Computed values

HSE predicts that Ba₂InO₃Cl (space group P4/nmm) has a calculated E_g^dir of 4.10 eV.
HSE predicts that KCu2NbSe4 (space group Ama2) has a calculated E_g^dir of 2.25 eV and a calculated electronic band gap E_g with SOC included of 2.22 eV.
HSE predicts that Ag2CdSnSe3S (space group P1) has a calculated bandgap of 1.15 eV.
r²SCAN gives LiNiAsO4 (space group Pnma) a ΔE_f of -1.60 eV per atom.
r²SCAN+U gives ZnMn23F48 (space group P1) a G of 26 GPa and a Young's modulus of 70 GPa.
r²SCAN gives Zr₂TaC₂ (space group P3m1) a cell volume per atom of 14.6 Å^3/atom.
r²SCANh predicts that Ag₄CrIr₃(SO₄)₈ (space group P1̄) has a cell volume per atom of 12.5 Å^3/atom.
r²SCAN predicts that the (101) surface of ScNiZn (space group Pnma) (no spin) has a surface formation energy of 1.56 J/m^2.
r²SCAN gives Y₄In₂O (space group P2₁/m) an E_surf for the lowest-energy termination of the most easily formed face of 0.82 J/m^2 and a work function of the most stable termination of the lowest-energy surface of 3.48 eV.
r²SCAN predicts that La₃Sn₄ (space group Cmcm) has a cell volume per atom of 31.3 Å^3/atom.
r²SCAN predicts that Cd₂₄Zn₇CrO₃₂ (space group Cm) has a calculated bandgap of 0.00 eV.
r²SCAN gives a neutral C vacancy in Ti2Nb2GaC3 (space group P63/mmc) (C-rich) an E_form of 0.24 eV.
r²SCAN+rVV10 gives Ag₂HgSnTeSe₃ (space group P1) a B_0 of 26 GPa.
r²SCAN+U gives NbMoO₄ (space group Cmmm) a net magnetization of 0.00 μB per atom.
r²SCAN predicts that Li₂FeGaO₄ (space group Pc) has a calculated density of 3.88 g/cm^3, a decomposition energy (negative if stable) of 4 meV per atom and an E_coh of 4.79 eV per atom.
r²SCAN gives Lu₂CBi (space group P6₃/mmc) a B_0 of 92 GPa.
r²SCAN+rVV10 gives (CH₇N₄)(C₃H₂O₅N₅) (space group P1̄) a depth of the hole polaron level of 1.09 eV and a self-trapping energy for holes of 0.481 eV.
r²SCAN+U predicts that BiFe₇(PO₄)₈ (space group P1) has a cell volume per atom of 15.4 Å^3/atom.
r²SCAN predicts that a neutral aluminum-site vacancy (V_{Al}) in K₂NaAlAs₂ (space group Ibam) (Al-rich) has an E_form of 3.97 eV.
r²SCAN predicts that La2Rh4Ga3 (space group Cmce) has a net magnetization of 0.00 μB per atom.
HSE gives UMoO6 (space group P21/c) a calculated E_g^dir of 4.23 eV and a calculated electronic band gap E_g with SOC included of 3.90 eV.
r²SCAN gives palladium diantimonide (space group Pa3̄) a B_0 of 96 GPa.
r²SCAN gives L10 iron palladium (space group P4/mmm) a ΔE_f of -0.12 eV per atom.
derived from HSE06, and from the study of self-trapping (r²SCAN+rVV10, with the carrier's self-interaction removed), with any spin-orbit correction gives Pb3TiO5 (space group P4mm) a calculated band gap (including any spin-orbit correction) minus the self-trapped electron level depth of 1.09 eV.